DFT results

Crystal; Symmetry; Method; Average volume per atom [Å³/atom]
Hf₃O₂Zr; Imma, orthorhombic; MACE-MPA-0 (machine-learned potential); 15.6